{"compound": "ordered RuSi0.75Ge0.25", "space_group": "R3", "method": "N12", "remark": "doubtful: it includes the strain energy of another functional's geometry", "energy of mixing from RuSi and RuGe in the P213 structure [meV/atom]": 7.515}
{"compound": "W3Ta3C2N4", "space_group": "P3m1", "system": "neutral C vacancy (next to 6 W), supercell of 48 atoms", "method": "PBEsol", "density of states within about 0.4 eV of the Fermi level [states/eV per atom]": 0.231}
{"compound": "BiPt2SbAs2", "space_group": "P21", "method": "LDA", "density of states within about 0.4 eV of the Fermi level [states/eV per atom]": 0.179, "energy of mixing from PtSbAs and PtBiAs in the P213 structure [meV/atom]": 6.979}
{"compound": "Co4FeNb", "space_group": "F-43m", "system": "neutral Nb on the Fe site, supercell of 24 atoms", "method": "OFR2", "density of states within about 0.4 eV of the Fermi level [states/eV per atom]": 1.321, "spin polarisation near the Fermi level [%]": -41.78, "net spin moment of the cell [μB]": 20.95, "largest spin moment on one atom [μB]": 2.621}
{"compound": "Mg5NiO6", "space_group": "C2/m", "system": "neutral O vacancy (site 2 of 2), 36-atom cell", "method": "RS-DDH", "remark": "doubtful", "calculated widest gap near the Fermi level [eV]": 2.869}
{"compound": "Zn4Mg3O7", "space_group": "C2/m", "system": "neutral Mg on the Zn site (site 1 of 2), 42-atom host supercell, chemical potentials taken from the elemental phases", "method": "PBEsol", "formation energy [eV]": -2.85}
{"compound": "InNa5O4", "space_group": "Pmmn", "system": "(010)-oriented surface, film thickness 11.4 Å", "method": "HISS", "ionization potential [eV]": 4.91}
{"compound": "Cu2NiPd", "space_group": "R-3m", "system": "(10-10)-oriented surface, film thickness 5.2 Å", "method": "r2SCAN", "remark": "doubtful", "surface energy [J/m²]": 1.82}
{"compound": "Y4CNSe2", "space_group": "P2/m", "system": "neutral Se vacancy (site 2 of 2), supercell of 32 atoms", "method": "r2SCAN+D3(BJ)", "density of states within about 0.4 eV of the Fermi level [states/eV per atom]": 0.292}
{"compound": "Co12Hf2Si7", "space_group": "P-6", "system": "Fe replacing Co (4-fold site), 1 in every 24 substituted", "method": "PBEsol", "net spin moment of the cell [μB]": 0.995, "largest spin moment on one atom [μB]": 0.088}
{"compound": "TiHf5N6", "space_group": "R32", "system": "neutral Hf vacancy (site 2 of 2), 48-atom host supercell, chemical potentials taken from the elemental phases", "method": "PET-MAD-S 1.6 (machine-learned potential)", "formation energy [eV]": 4.10}
{"compound": "AlAuTa2", "space_group": "P4/mmm", "system": "Ge replacing Al, 1 in every 8 substituted", "method": "PBEsol", "substitution energy [eV]": 0.31}
{"compound": "ReCoSr2O6", "space_group": "P21/c", "system": "neutral Co on the Sr site, 40-atom host supercell, chemical potentials taken from the elemental phases", "method": "r2SCAN+rVV10", "remark": "not the ground state; doubtful: it includes the strain energy of another functional's geometry", "formation energy [eV]": 6.08}
{"compound": "Ba3Zr2O7", "space_group": "I4/mmm", "method": "r2SCAN", "lattice constant a [Å]": 4.204, "lattice constant c [Å]": 21.86, "density [g/cm³]": 6.073, "mean distance to the nearest neighbour [Å]": 2.264, "mean distance from Zr to its 6 nearest neighbours [Å]": 2.105}
{"compound": "Ni3PtFe2Mn4", "space_group": "P4mm", "method": "PBEsol", "remark": "without LO-TO splitting", "highest zone-center phonon frequency [cm⁻¹]": 296}
{"compound": "Sr2PdZnAl6", "space_group": "R-3", "method": "r2SCAN", "density of states within about 0.4 eV of the Fermi level [states/eV per atom]": 0.255}
{"compound": "AlMnTlF6", "space_group": "P312", "method": "DD-r2SCANH", "calculated widest gap near the Fermi level [eV]": 8.291, "calculated gap between filled and empty levels [eV]": 8.291, "largest spin moment on one atom [μB]": 4.691}
{"compound": "Mg5In2Ga", "space_group": "I4/mmm", "method": "HSE06", "remark": "doubtful: it includes the strain energy of another functional's geometry", "formation energy [eV per atom]": -0.09}
{"compound": "Mg15Si", "space_group": "P-6m2", "system": "neutral Si interstitial, 48-atom cell, Si-rich", "method": "MACE-MPA-0 (machine-learned potential)", "formation energy [eV]": 0.70}
{"compound": "MgLiH3", "space_group": "R-3", "method": "r2SCAN", "volume [Å³ per atom]": 9.5}
{"compound": "MoW2ZrS8", "space_group": "Pmm2", "method": "r2SCAN+D3(BJ)", "density of states within about 0.4 eV of the Fermi level [states/eV per atom]": 0.244}
{"compound": "WTi5Ge2Si2", "space_group": "Cmmm", "system": "(100)-oriented surface, film thickness 7.1 Å", "method": "r2SCAN+SOC", "calculated band gap [eV]": 0.00}
{"compound": "Ti2HgBr4", "space_group": "C2/m", "system": "(010) surface, 3.4 Å film", "method": "HISS", "remark": "doubtful: it includes the strain energy of another functional's geometry", "surface energy [J/m²]": 0.15}
{"compound": "BiSb2Te4", "space_group": "R-3m", "system": "isolated sheet, layer count 1", "method": "HSE06+D3(BJ)", "remark": "doubtful: it includes the strain energy of another functional's geometry", "formation energy [eV per atom]": 0.03}
{"compound": "ZnCdSSe", "space_group": "Pm", "system": "(010)-oriented surface, film thickness 10.1 Å", "method": "HSE06", "electron affinity [eV]": 3.68}
{"compound": "Mn", "space_group": "P63/mmc", "system": "(0001) surface, 15.9 Å film", "method": "MEAM (force field)", "surface energy [J/m²]": 1.33}
{"compound": "ZrScS", "space_group": "P4/nmm", "system": "neutral Sc on the S site, 24-atom host supercell, chemical potentials taken from the elemental phases", "method": "LDA", "remark": "doubtful: it includes the strain energy of another functional's geometry", "formation energy [eV]": 5.49}
{"compound": "AlNb2HfC2", "space_group": "P63/mmc", "method": "HSE06", "bulk modulus [GPa]": 207}
{"compound": "CoAs2O6", "space_group": "P-31m", "system": "(11-20)-oriented surface, film thickness 7.2 Å", "method": "HSE06", "remark": "not the ground state", "ionization potential [eV]": 8.39}
{"compound": "ordered Sn0.75Ge0.25O2", "space_group": "Cm", "system": "neutral O vacancy (site 5 of 8), 36-atom host supercell, chemical potentials taken from the elemental phases", "method": "PBEsol+D3(BJ)", "remark": "doubtful: it includes the strain energy of another functional's geometry", "formation energy [eV]": 3.85}
{"compound": "γ′-Co3Nb", "method": "PBEsol", "volume [Å³ per atom]": 11.5}
{"compound": "BiPbPO5", "space_group": "P-1", "method": "BLYP", "remark": "doubtful: it includes the strain energy of another functional's geometry", "formation energy [eV per atom]": -1.64}